Simulation summary

formula; symmetry; case; method; remark; vertical transition energy for radiative hole capture, initial charge state -3 [eV]
monoclinic HfO₂; P2₁/c; Nb–vacancy defect pair (Nb_Hf–V_O), 4-coordinate O site, mean O–Hf bond length 2.20 Å, spin-only moments 1 μB (charge -2) and 2 μB (charge -3), charge -3 in a higher-lying local minimum; HSE06; "one charge would lose its carrier to a band; the host also self-traps holes; such energies were too low in their lab check"; 4.91